DFT results

Cd5Hg3S4Se4 (R3m) by GGA-PBE -> E_form -0.45 eV/atom
O4VW (Cmmm), +2.4% strain along [100], no Poisson relaxation by WC -> magnetic moment per atom 0.31 μB/atom
AsBGaP (P3m1) by GGA-PBEsol -> E_form 0.03 eV/atom
ClFeN2Zr (F222) by SevenNet-l3i5 (machine-learned potential) -> E_form -0.58 eV/atom
Al2C4Ta3Ti3 (P-3m1), -1.6% (11-20) biaxial strain by GGA-PBE -> volume 12.8 Å^3/atom
GeSi2O6 (C222), at 2 GPa by GGA-PBE -> volume 14.6 Å^3/atom
AsIn6N3P2 (P3m1) by LDA -> volume 20.1 Å^3/atom
HfO9Sn3Ti2 (P4mm) by GGA-PBE -> computed direct gap E_g,dir 2.021 eV